Calculated properties

With HSE06 ΔSCF on r2SCAN+rVV10 geometries, we obtain for a surface Zn atom (bonded to 2 O and 2 F, and to Cl of the adsorbate; 2.6 Å below the adsorbate-free surface's top heavy atom) beside reacted TiCl4 (split into Cl3Ti (on F, O and Zn) and Cl (on Zn)) on wurtzite ZnO(101̄0) face after fluorination to 11.9 F atoms per nm² (θ = 0.75 nm⁻²) (remark: its lab check passed, but had no case like this; the surface is metastable, as it has a lower form; its calibration, in a metal, may not carry over; other products may be lower) a core-level Zn 2p3/2 binding energy (from the vacuum level of the adsorbate-free surface, calibrated to one measured line) of 1028.98 eV.